First-principles data

Co2CuAl (P-6m2), using the Co2AgAl cell parameters by PBE -> electronic density of states near the Fermi level (within about 0.2 eV) 1.212 states/eV per atom, mean Fermi speed 1.952 10⁵ m/s, spin polarization P close to the Fermi level -65.20 %, maximum local spin moment 1.445 μB, polarization-averaged intraband plasma energy 4.577 eV, basal-plane Drude plasma energy ħω_p 4.565 eV